Calculated properties

With PBEsol+DMFT, we obtain for Ta4MnSi (space group P4/mcc) a largest paramagnetic-state d-shell local moment at long times of 0.601 μB, a largest instantaneous d-shell magnetic moment of 2.038 μB and a quasiparticle mass renormalisation of 1.196.